First-principles data

1. ScInSe$_{2}$Te, two-dimensional crystal: DFT-PBE (remark: doubtful) ionization energy 5.04 eV
2. CaHI, two-dimensional crystal, same cell size and shape as CaHBr: PBE+SOC ionization energy 5.90 eV
3. ordered AsSeBr$_{0.25}$Cl$_{0.25}$I$_{0.5}$, two-dimensional crystal, uniaxially strained by +0.75% along a shortest lattice vector: DFT-PBE ionization energy 5.32 eV
4. CdMnCl$_{4}$, two-dimensional crystal, under an in-plane biaxial strain of +1.2%: DFT-HSE06 ionization energy 7.88 eV
5. CrPO$_{4}$, two-dimensional crystal: DFT-PBE ionization energy 7.13 eV
6. MgCl2, sheet: DFT-r2SCAN ionization energy 8.64 eV
7. GaP, two-dimensional crystal: HSE03 ionization energy 5.69 eV
8. ordered BiBr$_{0.5}$I$_{0.5}$Cl$_{2}$, two-dimensional crystal, under an in-plane biaxial strain of +1%: RPBE (remark: doubtful) ionization energy 7.33 eV
9. Sn$_{3}$PbO$_{4}$, two-dimensional crystal, uniaxial strain of +1.6% in the sheet plane, transverse to the shortest primitive vector: DFT-PBEsol (remark: doubtful) ionization energy 5.42 eV
10. MoSeTe, two-dimensional crystal, under an in-plane biaxial strain of +4.8%: DFT-PBEsol (remark: doubtful) ionization energy 5.43 eV
11. Hf$_{3}$Se$_{5}$Te, two-dimensional crystal, under an in-plane biaxial strain of +1.2%: PW91 ionization energy 5.35 eV
12. Sb$_{2}$OTe$_{2}$, two-dimensional crystal, under an in-plane biaxial strain of -1.5%: HSE06@PBE ionization energy 4.93 eV
13. W$_{3}$Se$_{5}$S, two-dimensional crystal, under an in-plane biaxial strain of +2%: DFT-PBEsol (remark: doubtful) ionization energy 5.21 eV
14. ordered W$_{0.5}$Mo$_{0.5}$S$_{2}$, two-dimensional crystal, under an in-plane biaxial strain of +1%: DFT (LDA) ionization energy 6.02 eV
15. Sn3Se4S2, sheet, +1% uniaxial strain in its plane, at right angles to a shortest lattice vector: DFT-r2SCAN ionization energy 6.58 eV
16. SnO, two-dimensional crystal, under an in-plane biaxial strain of +2.4%: DFT-r2SCAN ionization energy 5.66 eV
17. ordered Hf$_{0.5}$Zr$_{0.25}$Ti$_{0.25}$S$_{2}$, two-dimensional crystal: DFT-r2SCAN ionization energy 6.48 eV
18. ZrS$_{2}$, two-dimensional crystal, uniaxially strained by -0.75% along a shortest lattice vector: DFT (LDA) ionization energy 6.50 eV
19. ScTeCl, two-dimensional crystal, uniaxially strained by +2% along a shortest lattice vector: DFT (LDA) ionization energy 7.00 eV
20. ordered Sn$_{0.5}$Ge$_{0.5}$Se, two-dimensional crystal: MS2 ionization energy 4.82 eV
21. GeSb2SeTe3, sheet: DFT-PBE (remark: doubtful) ionization energy 4.45 eV
22. MoSSe, two-dimensional crystal, +1.6% in-plane uniaxial strain perpendicular to the shortest lattice vector, other dimensions fixed: DFT-PBE (remark: doubtful) ionization energy 5.98 eV
23. ordered W$_{0.25}$Mo$_{0.75}$O$_{3}$, two-dimensional crystal, +2% in-plane uniaxial strain perpendicular to the shortest lattice vector, other dimensions fixed: DFT-r2SCAN (remark: doubtful) ionization energy 8.31 eV
24. TiSnS$_{4}$, two-dimensional crystal: DFT-PBE ionization energy 6.39 eV